Simulation summary

| Compound | Space group | Theory | Remark | Result | expt. |
|---|---|---|---|---|---|
| ZrCoGe2 | P4/nmm, #129 | r2SCAN | - | E_form -0.50 eV atom⁻¹ | - |
| cubic perovskite RbCaH3 | - | r²SCAN + SOC | - | bandgap (r2SCAN, SOC included) 3.76 eV | - |
| RbV3Sb5 | P6/mmm, #191 | r²SCAN+rVV10 | - | reflectance at a wavelength of 450 nm 39 %; reflectance at a wavelength of 550 nm 39 %; reflectance at a wavelength of 633 nm 41 %; reflectance at a wavelength of 650 nm 42 % | - |
| ZnGa2Te3Se | P1, #1 | HSE06 | - | calculated band gap 1.82 eV | - |
| SrMo6Te8 | R-3, #148 | r²SCAN+rVV10 | - | CIELAB lightness L* 71; color coordinate a* 0.00; CIE 1976 b* coordinate -2; C* (CIELAB color) 2 | - |
| Zr4MnFe3 | P4/mmm, #123 | r2SCAN | - | CIELAB lightness L* 75; color coordinate a* -1; CIE 1976 b* coordinate 0.00; C* (CIELAB color) 1 | - |
| Yb2O2(CN2) | P-3m1, #164 | r2SCAN | - | net magnetic moment μ 0.29 μB per atom | - |
| Mg2PdZn5 | I4/mmm, #139 | r2SCAN | - | E_form -0.20 eV atom⁻¹ | - |
| Ti2WCo | P4/mmm, #123 | r2SCAN | - | absorptive part of the interband relative permittivity at 3 eV 20; absorptive part of the interband relative permittivity at 5 eV 12 | - |
| Li2Ni3F8 | C2/m, #12 | r²SCAN+U | - | valence-band effective DOS at 300 K 1.5e+20 cm^-3; ΔE to next VB (same spin) 0.25 eV; energy separation between the spin-up and spin-down valence-band maxima 0.11 eV | - |
| TiV2PdN | P4/mmm, #123 | r2SCAN | - | 3d orbital population per Ti atom (occupied states) 2.7; mean energy of the filled titanium 3d states measured from the Fermi level -2.15 eV; 3d orbital population per V atom (occupied states) 3.7; mean energy of the filled vanadium 3d states measured from the Fermi level -1.77 eV; 4d orbital population per Pd atom (occupied states) 9.2; mean energy of the filled palladium 4d states measured from the Fermi level -3.48 eV | - |
| C4H6AgN3 | I-42d, #122 | r²SCAN+rVV10 shifted to the HSE06 gap | - | direct absorption edge (α = 1 μm⁻¹) 4.60 eV; calculated excess of the optical onset over the energy gap 0.33 eV; direct absorption edge (α = 10 μm⁻¹) 4.79 eV; linear absorption coefficient (direct transitions, 589 nm) 0.00 per μm; photovoltaic efficiency limit of a 0.5 μm film from direct optical transitions 0.0 % | - |
| GeO2 | Fddd, #70 | r2SCAN | - | E_above_hull 132 meV atom⁻¹; cohesive energy of the solid 4.87 eV atom⁻¹; crystal density 3.52 g/cm³ | GeO2 (phase not stated): density = 4.228 g/cm³ (given as specific gravity); GeO2 (tetragonal, P42/mnm): cohesive energy = 4.9919 eV per atom (0 K) |
| SrPdRhO6 | P312, #149 | r2SCAN | - | modulus of rigidity (G) 40.4 GPa; modulus of elasticity 107 GPa; ν 0.32; crystal density 5.25 g/cm³; bulk modulus 93.6 GPa; universal anisotropy 0.74 | - |
| NaLi2Rh3O6 | C2/m, #12 | r2SCAN | - | electron effective mass 1.40 m₀ | - |
| Na3LiCe2O6 | C2/m, #12 | r2SCAN | - | energy separation ΔE to the next valence band 0.04 eV | - |
| Nb2Pd8As | Immm | r2SCAN | - | interband ε2 averaged over 800–2500 nm 32 | - |
| TaRhPdPt | I-4m2, #119 | r2SCAN | - | absorptive part of the interband relative permittivity at 0.5 eV 47; absorptive part of the interband relative permittivity at 0.75 eV 37; absorptive part of the interband relative permittivity at 1 eV 31; absorptive part of the interband relative permittivity at 1.25 eV 28; absorptive part of the interband relative permittivity at 1.5 eV 22; absorptive part of the interband relative permittivity at 2 eV 20 | - |
| SrZrTiIr2 | I-4m2, #119 | r2SCAN | - | Sr 4d partial density of states at the Fermi level per eV per Sr atom 0.55; Zr 4d partial density of states at the Fermi level per eV per Zr atom 0.97; Ti 3d partial density of states at the Fermi level per eV per Ti atom 1.48; Ir 5d partial density of states at the Fermi level per eV per Ir atom 0.21 | - |
| HfZrAsP | P6_3mc, #186 | r2SCAN | - | ε1 at 633 nm 3.4; ε″(633 nm) 17 | - |
| C9H14ClNO4 | P-1, #2 | r²SCAN+rVV10 | - | me* (DOS) 7.0 m₀; conduction-band effective DOS at 300 K 4.6e+20 cm^-3; CB1–CB2 separation 0.08 eV; effective mass of holes 9.6 m₀; valence band DOS mass 8.5 m₀; valence-band effective DOS at 300 K 6.2e+20 cm^-3 | - |
| BaIn3Sn | Cmcm, #63 | r2SCAN | - | N(EF) including spin-orbit coupling 0.27 per eV per atom | - |
| CdAmTiSbO7 | Imma, #74 | r2SCAN | - | average Bader volume per Cd atom 14.4 Å^3; average Bader volume per Am atom 17.2 Å^3; average Bader volume per Ti atom 6.8 Å^3; average Bader volume per Sb atom 8.8 Å^3; average Bader volume per O atom 12.7 Å^3 | - |
| ZrTiPt2Sn2 | Pm, #6 | r²SCAN shifted to the HSE06 gap | - | long-wavelength limit of the optical refractive index n∞ 4.05; high-frequency relative permittivity 16.4; refractive index at 589 nm 6.21; long-wavelength birefringence 0.010; refractive-index anisotropy at 589 nm 0.131; direct absorption edge (α = 1 μm⁻¹) 1.78 eV | - |
| Sr3LaZnRuO8 | Amm2, #38 | r²SCAN shifted to the HSE06 gap | - | long-wavelength limit of the optical refractive index n∞ 2.17; high-frequency relative permittivity 4.71; refractive index at 589 nm 2.29; long-wavelength birefringence 0.034; refractive-index anisotropy at 589 nm 0.050; direct absorption edge (α = 1 μm⁻¹) 2.67 eV | - |
| Cs2CaCdBi2 | P-4m2, #115 | r²SCAN+rVV10 | - | energy separation ΔE to the next valence band 0.00 eV | - |
| Rb2KHoF6 | P2_1/c, #14 | r2SCAN | 4f levels left out | calculated direct gap Eg^dir 7.37 eV | - |
| SrCaRu2Ge2 | P4mm, #99 | r2SCAN | - | principal EFG component Vzz at the Sr site -3.79 ×10²¹ V/m²; η of the EFG at Sr 0.00; Sr quadrupolar coupling constant CQ (absolute value) 28.0 MHz; frequency of the uppermost Sr NQR line 4.66 MHz; principal EFG component Vzz at the Ca site -0.54 ×10²¹ V/m²; η of the EFG at Ca 0.00 | - |
| KNBr | C2/m | HSE06 | - | calculated band gap 5.36 eV | - |
| ThVO4Br | C2/m, #12 | r2SCAN | - | closest V–O contact distance 1.68 Å; closest Th–O contact distance 2.31 Å; closest Th–Br contact distance 3.03 Å | - |
| LuNi7O12 | Im-3 | r²SCAN+U | - | 2p orbital population per O atom (occupied states) 5.0; mean energy of the filled oxygen 2p states measured from the Fermi level -3.72 eV | - |
| CuCrRuO6 | Cc, #9 | r²SCAN+U | - | largest sphere-integrated spin magnetic moment 1.60 μ_B; average spin splitting in the highest 1 eV of occupied states 0.025 eV; splitting between spin-up and spin-down bands averaged over the bottom 1 eV of empty states 0.058 eV; E(best non-AM order) − E(best AM order) 0.2 meV per magnetic atom | - |